{"formula": "aqueous [Si(C2H4NO2)(OH)3]", "case": "trigonal bipyramidal, singlet, ligand bound by 1 amine N and 1 carboxyl O; ligand, in any protonation state: glycinate", "xc": "ωB97M-V/SMD//B3LYP-D4 with no outer waters", "ligand carboxyl O–Si Wiberg bond order": 0.55, "Si–N(amino) WBI": 0.39, "Si–OH Wiberg bond index (min)": 0.66, "highest WBI among the Si–OH bonds": 0.72}
{"formula": "bare TiN(100)", "case": "tricarbonyl(trimethylenemethane)ruthenium adsorbed on a full inhibitor layer of bis(dimethylamino)dimethylsilane (bound by SiMe2(NMe2)2 → SiC4H12N* + C2H6N*; 1.1 per nm²), less one molecule per cell,, 1.78 nm² cell", "xc": "transition-state theory on optB88-vdW//r2SCAN+rVV10", "remark": "not checked against measurements; its electronic state is in doubt; the adsorbed precursor has a lower state, perhaps behind a barrier; with estimated vibrations", "Arrhenius activation energy Ea,des for desorption of the intact molecule, T = 250 °C [eV]": 0.97, "log10 of the rate coefficient for molecular desorption in s⁻¹ at 150 °C": 8.2, "log10 of the rate coefficient for molecular desorption in s⁻¹ at 250 °C": 10.4, "log10 of the rate coefficient for molecular desorption in s⁻¹ at 350 °C": 11.8}